Calculated properties

| compound | space group | system | method | remark | kinetic-energy fraction of the mode carried by the higher-contributing of 2 C atoms 1.61 Å from the defect's C | fractional contribution to the mode kinetic energy from the lesser contributor of 2 carbon atoms 1.61 Å from the defect's carbon |
|---|---|---|---|---|---|---|
| 3C-CSi | F-43m | antisite C on the Si sublattice paired with antisite C on the Si sublattice (CSi–CSi), 3C polytype, charge +2, Cs symmetry, local vibrational mode: the 4th highest of 6, mostly of atoms other than the defect's C and C, in a phonon gap | r2SCAN meta-GGA | the structure may be metastable in r2SCAN | 0.23 | 0.21 |